Calculated properties

| formula | symmetry | method | result |
|---|---|---|---|
| Sn2BaTe3 | No. 26 | PET-MAD-S 1.6 (machine-learned potential) | shear modulus (Hill average) 15.42 GPa; Young's modulus (Hill average) 39.15 GPa; Poisson's ratio (Hill average) 0.270; longitudinal speed of sound in a polycrystal 2.905 km/s; transverse speed of sound in a polycrystal 1.631 km/s; elastic Debye temperature 163.4 K |
| Mo3VHf2Si3 | No. 38 | MACE-MPA-0 (machine-learned potential) | shear modulus (Hill average) 98.53 GPa; Young's modulus (Hill average) 255.9 GPa; highest zone-centre vibration of the computed cell 429.5 cm⁻¹; energy of mixing from HfMoSi and VMoSi in the P-62m structure 19.80 meV/atom; Poisson's ratio (Hill average) 0.299; longitudinal speed of sound in a polycrystal 6.109 km/s |